crystal; case; functional; remark; apparent barrier (transition state vs. separated reactants) [eV]
a-HfO₂ slab with 6.7 surface OH per nm²; "reaction Hf(NMe2)4 → HfC8H24N4(H)* (in which the surface's O-H bond parts, with what it took from the surface in brackets; Hf(NMe2)4 = tetrakis(dimethylamido)hafnium) at a full inhibitor layer of FC6H4NH2 (bound by FC6H4NH2 + OH* → C6H5NF* + H2O; 3.3 per nm²), less one molecule per cell,, surface cell area 1.19 nm²"; r2SCAN+rVV10; "not checked against measurements; from a constrained structure, not a true saddle; one patch of a glass that a learned potential made"; -1.26